BaLaMgTaO6 (space group F-43m), holes by r2SCAN with spin–orbit coupling → highest power factor over relaxation time (300 K) 39 ×10¹⁰ W/(m K² s), highest power factor over relaxation time (600 K) 68 ×10¹⁰ W/(m K² s), highest power factor over relaxation time (900 K) 81 ×10¹⁰ W/(m K² s)
MoO3 (space group Pna21), holes by r2SCAN with spin–orbit coupling → Seebeck coefficient at 900 K (doping 1e+18 per cm³) 879 μV/K, Seebeck coefficient at 900 K (doping 1e+19 per cm³) 681 μV/K, Seebeck coefficient at 900 K (doping 1e+20 per cm³) 482 μV/K, Seebeck coefficient at 900 K (doping 1e+21 per cm³) 283 μV/K
Hf4BiAsP2 (space group P-6m2) by DFT (r2SCAN) → electron phonon coupling lambda 0.19, three lowest branches share of lambda 17 %, superconducting temperature 0.00 K, superconducting temperature anisotropic 0.00 K, Sommerfeld coefficient with phonon enhancement 5.0 mJ/(K² mol of formula units), states of both spins at Fermi level 0.22 per eV per atom
CaAg2ZrF8 (space group I-4) by DFT (r2SCAN) → nearest neighbours (Zr–F) 2.11 Å, nearest neighbours (Ag–F) 2.29 Å, nearest neighbours (Ca–F) 2.36 Å